DFT results

* bixbyite In2O3(111) ALD starting surface with 3.4 bridging hydroxyls (OH) per nm², reaction O-H* + Sn(tBu)(NMe2)3 → O-Sn(tBu)(NMe2)2* + HNMe2 (first ligand exchange), in-plane supercell area 1.78 nm²: r²SCAN+rVV10 d(H–N) at the TS (bond formed) 1.36 Å, d(Sn–O) at the TS (bond formed) 2.19 Å, transition-state interatomic distance of the O–H bond broken in the reaction 1.14 Å, transition-state interatomic distance of the Sn–N bond broken in the reaction 2.21 Å, ν_i(TS), lower bound 138 cm-1
* AlN(10-10) surface terminated by one OH per top-layer Al and one H per top-layer N, reaction O-H* + Ti(NMe2)4 → O-Ti(NMe2)3* + HNMe2 (first ligand exchange), in-plane supercell area 0.93 nm²: r²SCAN+rVV10 d(H–N) at the TS (bond formed) 1.32 Å, d(Ti–O) at the TS (bond formed) 2.23 Å, transition-state interatomic distance of the O–H bond broken in the reaction 1.18 Å, transition-state interatomic distance of the Ti–N bond broken in the reaction 2.11 Å, ν_i(TS), lower bound 596 cm-1
* α-cristobalite SiO2(101) with 4.9 Q3 silanols (single Si-OH) per nm², reaction O-Fe(iPr-amd)* + NH3 → O-Fe(NH2)* + HiPr-amd (co-reactant's ligand exchange; following O-H* + Fe(iPr-amd)2 → O-Fe(iPr-amd)* + HiPr-amd; the grafted Fe is bonded to one O and one OH of the surface; iPr-amd = N,N'-diisopropylacetamidinato), in-plane supercell area 1.63 nm²: r²SCAN+rVV10 d(H–N) at the TS (bond formed) 1.23 Å, d(Fe–N) at the TS (bond formed) 2.00 Å, transition-state interatomic distance of the N–H bond broken in the reaction 1.38 Å, transition-state interatomic distance of the Fe–N bond broken in the reaction, smaller of two values 2.06 Å, R(Fe-N) in the transition-state geometry, longer of the two bonds broken 2.77 Å, ν_i(TS), lower bound 964 cm-1